Computed values

gaseous MoSF2, name: difluorosulfidomolybdenum by G0W0@ωB97X-D3(BJ)//ωB97X-D3(BJ) (remark: not checked against measurements) -> binding energy of occupied level 1 (counted from the highest, with levels of like energy grouped) 9.5 eV, binding energy of occupied level 2 (counted from the highest, with levels of like energy grouped) 9.9 eV, binding energy of occupied level 3 (counted from the highest, with levels of like energy grouped) 11.1 eV, binding energy of occupied level 4 (counted from the highest, with levels of like energy grouped) 11.6 eV, binding energy of occupied level 5 (counted from the highest, with levels of like energy grouped) 11.7 eV, binding energy of occupied level 6 (counted from the highest, with levels of like energy grouped) 12.1 eV
Ru2Al3 intermetallic in No. 139, Zn incorporated on the Ru sublattice (Zn_Ru) by r²SCAN (remark: not checked against measurements) -> solution energy (against bulk Zn and bulk Ru) 1.62 eV
bare TiN(100), surface Ti atom (bonded to 5 N, and to Ga of the adsorbate; level with the adsorbate-free surface's top heavy atom) beside the adsorbed product of the step GaMe3 → GaMe2* + Me*, coverage 0.86 per nm² by RPBE ΔSCF on r2SCAN+rVV10 geometries (remark: its lab check passed, but had no case like this; the program warned about the relaxation's electronic state; the product may have lower forms) -> core-level Ti 2p3/2 binding-energy shift (relative to the substrate's own line) -0.04 eV
hafnium(IV) oxide in No. 29, O-O pair (O_i–O_i), charge +1, spin 1/2, about C1 symmetry, nucleus: Hf with 8 O at 1.99 to 2.28 Å, 2.97 Å from the atom with the most spin by PBEsol on HSE06 geometries (remark: this charge is never the stable one; the electron may be partly the host's own) -> net spin on the atom (in its Voronoi cell) 0.001 electrons